Simulation summary

Task: estimate the a mean-field microkinetic model on rev-vdW-DF2 (worse than guessing on published processes) result for thermal atomic layer deposition of Ni2Si by sequential exposure to Ni(PF3)4, Si2Cl6 and H2 on the Ni-terminated (100) surface of δ-Ni2Si (lattice parameters b < a < c) (doses: 10 Pa for 2 s then 100 Pa for 10 s then 100 Pa for 10 s, with 5 s purges) (remark: this model missed its lab check; growth from the precursor alone may be false; unlimited, CVD-like growth from an endless supply of gas, off the film's composition; not yet steady).
Answer: net growth per cycle (GPC) of Ni at 200 °C 0.28 atoms/nm², net growth per cycle (GPC) of Si at 200 °C 0.27 atoms/nm², net growth per cycle (GPC) of Ni at 300 °C 0.28 atoms/nm² and net growth per cycle (GPC) of Si at 300 °C 0.27 atoms/nm²

Task: estimate the a mean-field microkinetic model on rev-vdW-DF2 (worse than guessing on published processes) result for thermal ALD of NiSi on Ni/Si-terminated NiSi(111) from Ni(Me-amd)2, then SiH4, then H2 (doses: 10 Pa for 2 s then 100 Pa for 10 s then 100 Pa for 10 s, with 5 s purges, Me-amd: N,N'-dimethylacetamidinate) (remark: this model missed its lab check; growth from the precursor alone may be false; the precursor already loosens a ligand as it lands; the model has no sink for the precursor's carbon, so any that stays limits growth; by-products leave only because the model's crowding weakens their binding; unlimited, CVD-like growth from an endless supply of gas, off the film's composition, with solid C favoured).
Answer: net growth per cycle (GPC) of Ni at 200 °C 5.7 atoms/nm², net growth per cycle (GPC) of Si at 200 °C 11 atoms/nm², net growth per cycle (GPC) of Ni at 300 °C 220 atoms/nm² and net growth per cycle (GPC) of Si at 300 °C 420 atoms/nm²

Q: What does a mean-field microkinetic model on rev-vdW-DF2 (worse than guessing on published processes) give for thermal ALD of NiSi2 on Si-terminated NiSi2(111) from Ni(tmeda)Cl2, then SiHCl3, then H2 (doses: 10 Pa for 2 s then 100 Pa for 10 s then 100 Pa for 10 s, with 5 s purges, tmeda: tetramethylethylenediamine) (remark: this model missed its lab check; growth from the precursor alone may be false; the model has no sink for the precursor's carbon, so any that stays limits growth; some by-products' volatility is assumed; saturation is unsure, as dense layers rebuild the surface; self-limited growth, off the film's composition)?
A: The net growth per cycle (GPC) of Ni at 200 °C is 0.16 atoms/nm², the net growth per cycle (GPC) of Si at 200 °C is 0.080 atoms/nm², the net growth per cycle (GPC) of Ni at 300 °C is 3.6 atoms/nm² and the net growth per cycle (GPC) of Si at 300 °C is 2.0 atoms/nm².